First-principles data

| Crystal | Space group | Method | Remark | Magnetic moment [Bohr magnetons per atom] |
|---|---|---|---|---|
| V3Co2Ru4Be3 | P-3m1, trigonal | r2SCAN meta-GGA | - | 0.00 |
| CrMnB2 | Pmc21 | DFT (PBE) | - | 0.55 |
| LaTiO2N (lanthanum titanium oxynitride) | P-3m1, trigonal | r2SCAN meta-GGA | - | 0.00 |
| LiCaLaP2 | Cmc21, orthorhombic | r2SCAN meta-GGA | - | 0.00 |
| NiCoFe2Se8 | P-1, triclinic | r²SCAN+rVV10 | - | 0.25 |
| VMnB | P-62m | DFT (PBE) | - | 0.00 |
| CsRbO | Pmn21 | r2SCAN meta-GGA | - | 0.00 |
| Zn3Al2Se6 | R3 | r2SCAN meta-GGA | - | 0.00 |
| LaAlI | P-3m1, trigonal | r²SCAN+rVV10 | - | 0.06 |
| Cu2CdHfTe4 | P-42m, tetragonal | HSEsol | - | 0.00 |
| Cd2MnBr6 | P-31m, trigonal | r²SCAN+rVV10 | - | 0.00 |
| TiSCl | Pmmn, orthorhombic | r²SCAN+rVV10 | - | 0.00 |
| CaV2O5 | Pmmn, orthorhombic | r2SCAN meta-GGA | - | 0.00 |
| Na2LiAs | P63/mmc, hexagonal | r2SCAN meta-GGA | - | 0.00 |
| ordered TaW0.5Mo1.5P | Fmm2, orthorhombic | r2SCAN meta-GGA | - | 0.00 |
| Na2C2O5 | P21, monoclinic | r2SCAN meta-GGA | - | 0.00 |
| Y2Au2In | P4/mbm, tetragonal | DFT (PBE) | - | 0.00 |
| Mn2TlSbTe | P4mm, tetragonal | r2SCAN meta-GGA | - | 0.00 |
| ZrOsB | P-62m, hexagonal | r2SCAN meta-GGA | - | 0.00 |
| CsCaCrF6 | F-43m, cubic | r2SCAN meta-GGA | the magnetic order is undecided | 0.00 |
| Np3Ni4Ge4 | Immm, orthorhombic | r2SCAN meta-GGA | the magnetic order is undecided | 1.06 |
| SrRhAsH | P4/nmm, tetragonal | r2SCAN meta-GGA | - | 0.00 |
| γ-molybdenum ditelluride | - | r²SCAN+rVV10 | - | 0.00 |
| KSiClO3 | R3m | r²SCAN+rVV10 | - | 0.00 |
| MnRhPdIn | I-4m2, tetragonal | r²SCAN+rVV10 | - | 0.00 |
| ScBeCH | R-3m | DFT (PBEsol) | - | 0.00 |
| CoF4 (cobalt tetrafluoride) | P3, trigonal | r²SCAN+U | the magnetic order is undecided | 0.20 |
| Cr2O3(AsO4) | P-1, triclinic | r²SCAN+U | - | 0.00 |
| ordered Ga0.5Al0.5P | P3m1, trigonal | r²SCANh | - | 0.00 |
| SrPt2Zn3 | P6/mmm | r2SCAN meta-GGA | - | 0.00 |
| SbPO2Cl6 | C2/m | r²SCAN+D4 | - | 0.00 |
| SOCl2 (thionyl chloride) | P21/c, monoclinic | r²SCAN+D4 | - | 0.00 |